CaHfSb (P4/nmm, no. 129) / HSE12s / average DOS within approximately ±0.2 eV of the Fermi level 0.270 states/eV per atom
Mg2YPd2 (I4/mmm), on the lattice of Mg2YNi2 / HISS / average DOS within approximately ±0.2 eV of the Fermi level 0.404 states/eV per atom
MgLaSn (I4/mmm, no. 139) / MS-PBEl (remark: doubtful: the average over energy may be far from the value at the Fermi level itself, and can even change the other way) / average DOS within approximately ±0.2 eV of the Fermi level 0.494 states/eV per atom
Mg$_{2}$Sc$_{6}$N (Fm$\bar{3}$m, no. 225) / hybrid DFT (HSE06) / average DOS within approximately ±0.2 eV of the Fermi level 0.544 states/eV per atom / arithmetic mean of the Voigt and Reuss shear moduli 49.69 GPa / E$_{Hill}$ 118.8 GPa / elastic constant C$_{11}$ 107.7 GPa / elastic constant C$_{12}$ 43.56 GPa / elastic constant C$_{44}$ 66.67 GPa
Hf2Mo (Cmcm), +2% uniaxial strain along [010] / optB86b-vdW / average DOS within approximately ±0.2 eV of the Fermi level 1.184 states/eV per atom
rocksalt HfN (Fm$\bar{3}$m, no. 225) / MS2 / average DOS within approximately ±0.2 eV of the Fermi level 0.295 states/eV per atom / Fermi-surface average of v$_{F}$ 11.17 10⁵ m/s
YTiNb2Ge2 (P4mm), on the lattice of YScNb2Ge2 / SCAN / average DOS within approximately ±0.2 eV of the Fermi level 0.839 states/eV per atom
SnSi$_{4}$C (Imm2, no. 44), at 12 GPa / hybrid DFT (HSE06) / average DOS within approximately ±0.2 eV of the Fermi level 0.175 states/eV per atom
PtCo$_{2}$Cu$_{3}$ (P$\bar{6}$m2, no. 187) / AM05 / average DOS within approximately ±0.2 eV of the Fermi level 0.898 states/eV per atom / spin polarization ratio near the Fermi energy -62.81 % / highest spin moment of any atom 1.804 μB
PdNiIn (P4/nmm, no. 129), on the lattice of PdNiGe / DFT (LDA) / average DOS within approximately ±0.2 eV of the Fermi level 0.519 states/eV per atom
Cu2Te2S (C2/m), -3% biaxial strain in the (001) plane / SOGGA / average DOS within approximately ±0.2 eV of the Fermi level 0.512 states/eV per atom / energy difference ΔE with respect to the unstrained lattice 3.567 meV atom⁻¹ / mean in-plane stress σ$_{∥}$ (positive = tensile) -0.314 GPa
ScSi2 (Cmcm), on the lattice of ScGe2 / DFT (r2SCAN) / average DOS within approximately ±0.2 eV of the Fermi level 0.388 states/eV per atom